Calculations on nitrogen substituting for oxygen in amorphous InGaZnO4 with a low density of 4.75 g/cm³ (at an O site originally bonded to Ga at 1.83 Å, In at 2.10 Å, In at 2.21 Å) with DFT (r2SCAN) (remark: a learned potential made the glass; not checked against measurements, and a related check on crystals missed; the RPA puts such levels lower in energy; one site in one model) yield a charge-state transition level (+/-) under the CBM of 0.85 eV.